First-principles data

GLLB-SC predicts that ZnIn2CdF6 in P4/mmm (at 3 GPa) has a calculated bandgap energy of 4.53 eV.
DFT (PBEsol) predicts that Ni2Al in I4/mmm has a calculated bandgap energy of 0.00 eV.
HSE06 hybrid DFT gives Ag4 Co3 Sr2 in Fmmm, No. 69 (remark: not the ground state) a calculated bandgap energy of 0.00 eV.
HSE06 hybrid DFT predicts that Cl1 Cu1 S1 Sr1 in P4/nmm, No. 129 has a calculated bandgap energy of 2.28 eV.
evGW0@r2SCAN predicts that Al3 B1 Ga1 P5 in R3m, No. 160 (+1% biaxial strain in the (10-10) plane) has a calculated bandgap energy of 2.01 eV.
HSE06 hybrid DFT predicts that Cd4 Mg1 S1 Se4 in R3m, No. 160 has a calculated bandgap energy of 1.80 eV.
TPSS gives Ag2 Cs2 Se4 Zr1 in C222, No. 21 a calculated bandgap energy of 1.93 eV.
r2SCAN+D3(BJ) predicts that Mo2 Re1 S4 Se2 in Cm, No. 8 has a calculated bandgap energy of 0.00 eV.
r2SCAN+rVV10 predicts that C6 Cl4 O2 in P21/c, No. 14 (at 1.5 GPa) has a calculated bandgap energy of 1.29 eV.
DFT (PBEsol) gives Fe3 Mn1 Ni3 Pt1 in Cm, No. 8 (+1.2% shear strain between [010] and [001]) (remark: not the ground state) a calculated bandgap energy of 0.00 eV.
HSE06 hybrid DFT gives Be1 Pb1 Se3 Sn1 in I4mm, No. 107 a calculated bandgap energy of 0.31 eV.
HSE06 hybrid DFT predicts that Au4 V1 in C2/m, No. 12 (+3% biaxial strain in the (100) plane) has a calculated bandgap energy of 0.00 eV.
PBE0 predicts that YHfTaO6 in P-31c has a calculated bandgap energy of 6.58 eV.
HSE06 hybrid DFT predicts that Ir1 Mo1 Rh1 W1 in Pmmm, No. 47 has a calculated bandgap energy of 0.00 eV.
B3LYP predicts that Li2 Mg1 S4 Si1 in P1, No. 1 has a calculated bandgap energy of 3.85 eV.
optPBE-vdW predicts that Cr4 Mo1 Zn1 in F-43m, No. 216 has a calculated bandgap energy of 0.00 eV.